* orthorhombic ordered Ba0.5Ca0.5AuAs (Pnnm, No. 58): r2SCAN+rVV10 magnetic moment 0.00 μ_B/atom
* rhombohedral YRhB2O6 (R-3, No. 148): r²SCAN magnetic moment 0.00 μ_B/atom
* trigonal RuAl2O6 (P321, No. 150): r²SCAN magnetic moment 0.22 μ_B/atom
* monoclinic MoTa2N (P21/m, No. 11): r²SCAN magnetic moment 0.00 μ_B/atom
* orthorhombic IrYO4 (Pca21, No. 29): r²SCAN magnetic moment 0.00 μ_B/atom
* monoclinic IrBiYO5 (P21/c, No. 14): r2SCAN+rVV10 magnetic moment 0.00 μ_B/atom
* trigonal BiPdCo2 (P3, No. 143): r2SCAN+rVV10 (remark: the magnetic order is undecided) magnetic moment 0.90 μ_B/atom
* orthorhombic SnInSiN3 (Pca21, No. 29): r2SCAN+rVV10 magnetic moment 0.00 μ_B/atom
* hexagonal Fe2ScGe (P63/mmc, No. 194): r²SCAN magnetic moment 1.07 μ_B/atom
* triclinic copper titanate (P-1, No. 2): r2SCAN+U magnetic moment 0.00 μ_B/atom
* trigonal Fe2CuRbSe4 (P31, No. 144): HSEsol magnetic moment 0.00 μ_B/atom
* orthorhombic Ta3TiC (Amm2, No. 38): r²SCAN magnetic moment 0.00 μ_B/atom
* trigonal HfY3SrN5 (P3m1, No. 156): r²SCAN magnetic moment 0.00 μ_B/atom
* Cr8GaGe3C4 (P63/mmc): r²SCAN (remark: the magnetic order is undecided) magnetic moment 0.00 μ_B/atom
* monoclinic PdCu4O5 (C2/c, No. 15): HSE06 magnetic moment 0.00 μ_B/atom
* RuNF2 (P21/c): r2SCAN+rVV10 magnetic moment 0.00 μ_B/atom
* chalcopyrite copper gallium diselenide: r2SCAN+rVV10 magnetic moment 0.00 μ_B/atom
* AgBiO2 (P21/m): optB86b-vdW magnetic moment 0.00 μ_B/atom
* monoclinic WBi2O7 (Cc, No. 9): r2SCAN+rVV10 magnetic moment 0.00 μ_B/atom
* orthorhombic Fe7Zn2O12 (Imm2, No. 44): r2SCAN+U magnetic moment 1.24 μ_B/atom
* Th2TiNbSb2 (Immm): r²SCAN magnetic moment 0.05 μ_B/atom
* tetragonal Fe2Bi2O5 (I4/mmm, No. 139): r2SCAN+U+rVV10 magnetic moment 0.00 μ_B/atom
* tetragonal NiLaSb2 (P4/nmm, No. 129): r2SCAN+rVV10 magnetic moment 0.00 μ_B/atom
* NaOsSiO5 (C2/c): r²SCAN magnetic moment 0.00 μ_B/atom
* monoclinic HfCu2O4 (P2/c, No. 13): r²SCAN magnetic moment 0.00 μ_B/atom
* CoAu2Te5 (P2/m): r2SCAN+rVV10 (remark: the magnetic order is undecided) magnetic moment 0.01 μ_B/atom
* tetragonal MoCu2O5 (I41/a, No. 88): r2SCANh magnetic moment 0.00 μ_B/atom
* anatase hafnia (I41/amd, No. 141): r2SCAN+U magnetic moment 0.00 μ_B/atom
* hexagonal Ti3ScSb4 (P63/mmc, No. 194): r2SCAN+rVV10 (remark: the magnetic order is undecided) magnetic moment 0.00 μ_B/atom
* rhombohedral Ni3Co3Mo (R3, No. 146): r²SCAN magnetic moment 0.90 μ_B/atom
* monoclinic Li6O4 (C2/m, No. 12): r²SCAN magnetic moment 0.00 μ_B/atom
* monoclinic Nb2MgSi (Cm, No. 8): r²SCAN magnetic moment 0.00 μ_B/atom